Computed values

crystal, symmetry, system, functional, remark, result
orthorhombic Ca₂IrPt₃Si₄, "C222, #21", "Ti-for-Ca substitution (Ti_Ca), 1-in-6 replacement", HSEsol, -, density of states within about 0.4 eV of the Fermi level 0.272 states/eV per atom
monoclinic Sc₃Al₃N₂O₆, "C2/m, #12", "neutral N vacancy (V_N), 28-atom supercell", MS2, -, net spin moment of the cell 1 μB; largest spin moment on one atom 0.266 μB
infinite-layer LaNiO₂, -, "Cr-for-Ni substitution (Cr_Ni), 1-in-8 replacement", r2SCAN+rVV10, -, density of states within about 0.4 eV of the Fermi level 0.089 states/eV per atom; spin polarisation near the Fermi level -36.13 %; net spin moment of the cell 2.361 μB; largest spin moment on one atom 2.732 μB
BaSO4, Pnma, "neutral S vacancy, 48-atom cell, from the pure elements", optB88-vdW, doubtful: it includes the strain energy of another functional's geometry, formation energy 11.76 eV
gupeiite (triiron silicide), -, "Mn-for-Fe substitution (Mn_Fe) (next to 4 Fe and 4 Si), 16.7% Mn doping", HSE06, "doubtful: the cells may differ in a second way, such as a distortion that only some of them made, so their differences needn't come from the stated change", density of states within about 0.4 eV of the Fermi level 0.290 states/eV per atom; spin polarisation near the Fermi level -19.85 %; net spin moment of the cell 17.54 μB
rhombohedral YPdAu₄, "R3m, #160", "Cd-for-Au substitution (Cd_Au) (6-fold site), 6.25% Cd doping", PBEsol, -, density of states within about 0.4 eV of the Fermi level 0.427 states/eV per atom
triclinic Bi₄V₂O₁₁, "P1̄, #2", "Ge-for-Bi substitution (Ge_Bi) (site 1 of 2), 1-in-8 replacement", PBEsol, -, net spin moment of the cell 1 μB; largest spin moment on one atom 0.337 μB
Co3Pd5, P4/mmm, -, SevenNet-0 (machine-learned potential), -, bulk modulus 166 GPa
orthorhombic Mg₂YAu(001) surface, "Cmcm, #63", 12.0 Å slab, r2SCAN, -, work function 3.25 eV
cubic Hf₃VC₄, "Pm3̄m, #221", -, SOGGA, -, density of states within about 0.4 eV of the Fermi level 0.357 states/eV per atom
MgYPt2, P4/mmm, -, PBEsol, without LO-TO splitting, highest zone-center phonon frequency 330 cm-1
trigonal HfSnS₃Te, "P3m1, #156", "As-for-S substitution (As_S) (site 2 of 3), 1-in-12 replacement", BEEF-vdW, -, density of states within about 0.4 eV of the Fermi level 0.322 states/eV per atom
tetragonal TaFe₂Pt, "I4̄m2, #119", "Mn-for-Fe substitution (Mn_Fe) (site 1 of 2), 1-in-18 replacement", PBEsol, -, density of states within about 0.4 eV of the Fermi level 0.898 states/eV per atom; spin polarisation near the Fermi level -43.88 %; net spin moment of the cell 32.71 μB; largest spin moment on one atom 2.408 μB
Ni2H, P-3m1, "neutral Ni vacancy, 27-atom cell", LDA, -, density of states within about 0.4 eV of the Fermi level 1.377 states/eV per atom; spin polarisation near the Fermi level -15.87 %; largest spin moment on one atom 0.218 μB
cubic ScZrZn₂, "Fm3̄m, #225", "neutral Zr antisite on the Sc site (Zr_Sc), 32-atom supercell", r2SCAN+SOC, -, density of states within about 0.4 eV of the Fermi level 0.747 states/eV per atom
tetragonal Ti₂FeCoSb₂(110) surface, "I4̄2d, #122", 4.1 Å slab, PBEsol, -, work function 4.12 eV